DFT results

PBEsol (partly with r2SCAN force constants) + T-matrix and Boltzmann transport gives a N_O center in cubic In2O3 (charge state -1, free-carrier scattering neglected, defect concentration 1 × 10²⁰ cm⁻³, T = 300 K, RTA) (remark: the same calculation in r2SCAN missed its lab check on dopants that give free carriers; the defect's scattering is probably a little low) a phonon frequency at 50% cumulative lattice thermal conductivity of 1.5 THz and a cutoff phonon mean free path for 50% accumulation of κ_lat of 120 nm.